NH2/NH-terminated β-Si3N4(0001) (6.0 NH2 nm⁻², 6.0 NH nm⁻²), band of the antisymmetric C-H stretch of CH3 bonded to N (the higher in wavenumber of 2 such; 2 modes per cell) at the reacting site after the step N-Hf(NH2)(NMe2)2* + NH3 → N-Hf(NH2)2(NMe2)* + HNMe2 (earlier: Hf(NMe2)4 binds at N-H and loses NMe2 as HNMe2, then NH3 replaces the grafted group's NMe2 with NH2, releasing HNMe2), 1.5 nm² supercell by r2SCAN+rVV10 (remark: not checked against measurements; the product may have lower forms) => infrared intensity (per cell, field normal to the surface) 8.2 km/mol
adsorbate-free Ru(0001), band of the Ru-C stretch of C bonded to Ni, O and Ru (mixed with the motion of the slab's own bonds; skeletal bend at Ni bonded to three C and three Ru; 2 modes per cell) at the reacting site after the step Ni(CO)4 → Ni(CO)3* + CO*, 1.0 nm² supercell by PBEsol (remark: not checked against measurements; the product may have lower forms) => infrared intensity (per cell, field normal to the surface) 0.7 km/mol
(0001)-oriented α-Al2O3 with a hydroxylated surface (15.3 bridging OH sites/nm²), band of the C-C stretch of CH bonded to two C (mixed with the Si-C stretch of C bonded to two C and Si; bend of CH bonded to two C; the 3rd highest in wavenumber of 3 such; one mode per cell) at the reacting site after the step O-H* + SiPh(OMe)3 → O-SiPh(OMe)2* + MeOH, 1.4 nm² supercell by r2SCAN+rVV10 (remark: not checked against measurements; the product may have lower forms) => infrared intensity (per cell, field normal to the surface) 7.2 km/mol
hydroxylated monoclinic HfO2(001) slab carrying 7.6 bridging OH groups per square nanometer, band of the O-H stretch of hydrogen-bonded OH bonded to two Hf (one mode per cell) at the reacting site after the step O-H* + O-MoO2Cl* → (O)2MoO2* + HCl (earlier: MoO2Cl2 binds at O-H and loses Cl as HCl), 1.1 nm² supercell by PBEsol (remark: not checked against measurements; the product may have lower forms; rough, from few k-points) => infrared intensity (per cell, summed over both in-plane directions) 3700 km/mol
low-cristobalite SiO2(101) (single-silanol coverage: 4.9 nm⁻²), band of the rock of NH2 bonded to N (mixed with the bend of NH bonded to Mo and N; one mode per cell) at the reacting site after the step O-MoCl4* + N2H4 → O-MoCl3(NHNH2)* + HCl (earlier: MoCl5 binds at O-H and loses Cl as HCl), 1.6 nm² supercell by PBEsol (remark: not checked against measurements; the product may have lower forms) => infrared intensity (per cell, field normal to the surface) 0.6 km/mol
amorphous InGaZnO4 surface carrying 6.9 × 10¹⁴ OH/cm², band of the Zn-O stretch of OH bonded to two Zn (one mode per cell) at the reacting site after the step O-AlCl2* + H2O → O-AlCl(OH)* + HCl (earlier: AlCl3 monomer binds at O-H and loses Cl as HCl), 1.2 nm² supercell by PBEsol (remark: not checked against measurements; one small patch, and a learned potential made the glass; the product may have lower forms; less sure, as it couples to atoms that were held; rough, from few k-points) => infrared intensity (per cell, summed over both in-plane directions) 20 km/mol
dimerized Ge(100) slab (2×1 reconstruction, one terminal H per dimer atom), band of the antisymmetric Hf-N stretch of N bonded to two C and Hf (mixed with the N-C stretch of CH2 bonded to C and N; one mode per cell) at the reacting site after the step Ge-H* + Hf(NEtMe)4 → Ge-Hf(NEtMe)3* + HNEtMe, 1.3 nm² supercell by PBEsol (remark: not checked against measurements; the product may have lower forms) => infrared intensity (per cell, field normal to the surface) 0.2 km/mol
bare Si(001) slab with the (2×1) reconstruction, band of the bend of SiH bonded to B, C and two Si (the higher in wavenumber of 2 such; one mode per cell) at the reacting site after the step BH3(g) → BH2* + H* (at the two atoms of one dimer (bare Si and bare C)), 2.4 nm² supercell by r2SCAN+rVV10 (remark: not checked against measurements; the product may have lower forms) => infrared intensity (per cell, field normal to the surface) 0.2 km/mol